We ran revPBE on a (110)-oriented surface of CuAl [#123] (slab thickness = 4.1 Å) (remark: doubtful: it includes the strain energy of another functional's geometry) and found that its γ_surf is 1.04 J m-2.

When the (010) surface of GeSiN2O [Cc] (11.3 Å film) is calculated with GGA-PBE (remark: doubtful: it includes the strain energy of another functional's geometry), the γ_surf is 1.75 J m-2.

We ran PET-OMat-S (machine-learned potential) on a (100)-oriented surface of W3Ge2Si4 [#12] (slab thickness = 12.0 Å) and found that its γ_surf is 1.83 J m-2.

When a (001)-oriented surface of iron diantimonide [#58] (slab thickness = 7.8 Å) is calculated with GGA-PBEsol (remark: doubtful), the γ_surf is 1.30 J m-2.

When a (010)-oriented surface of Hf2ZrCN2 [#44] (slab thickness = 9.1 Å) is calculated with GGA-PBEsol, the γ_surf is 1.72 J m-2.

When the (010) surface of LiBO2 [P21/c] (6.6 Å film) is calculated with LAK (remark: doubtful: it includes the strain energy of another functional's geometry), the γ_surf is 0.78 J m-2.

We ran PET-OMat-S (machine-learned potential) on a (0001)-oriented surface of ilmenite nickel(II) titanate [#148] (slab thickness = 13.6 Å) (remark: not the ground state) and found that its γ_surf is 1.76 J m-2.

When the (001) surface of ZrTiO4 [I41/a] (7.8 Å film) is calculated with GGA-PBE (remark: doubtful: it includes the strain energy of another functional's geometry), the γ_surf is 0.79 J m-2.

We ran GGA-PBEsol on the (001) surface of fcc La [Fm-3m] (5.1 Å film) and found that its γ_surf is 0.86 J m-2.

We ran GGA-PBE on a (001)-oriented surface of CoGa2 [#123] (slab thickness = 11.4 Å) and found that its γ_surf is 1.13 J m-2.

When the (101) surface of Zr2Ir [I4/mcm] (8.5 Å film) is calculated with r²SCAN, the γ_surf is 1.85 J m-2.

We ran GGA-PBEsol on the (11-20) surface of B3N2P [P3m1] (8.3 Å film) and found that its γ_surf is 0.59 J m-2.

We ran rev-vdW-DF2 on a (110)-oriented surface of HfTiN2 [#123] (slab thickness = 6.6 Å) and found that its γ_surf is 1.73 J m-2.

When a (110)-oriented surface of molybdenum mononitride [#139] (slab thickness = 8.0 Å) is calculated with GGA-PBEsol, the γ_surf is 1.99 J m-2.

We ran EAM (force field) on a (001)-oriented surface of W2Mo5 [#12] (slab thickness = 10.5 Å) and found that its γ_surf is 2.57 J m-2.

When a (010)-oriented surface of AuCuSn8 [#21] (slab thickness = 17.4 Å) is calculated with MACE-MPA-0 (machine-learned potential), the γ_surf is 0.32 J m-2.